First-principles data

formula & symmetry & functional & remark & effective mass of electrons [m_0] \\
\hline
HfZr2GeO8 & P2/m & RPBE & - & 0.65 \\
CuTaS3 & Pnma & GGA-PBEsol & - & 0.81 \\
Al$_3$As$_2$P & I$\bar{4}$m2 & GGA-PBEsol & doubtful & 0.32 \\
sodium lanthanum titanate & P4/mmm & TPSS & doubtful & 0.63 \\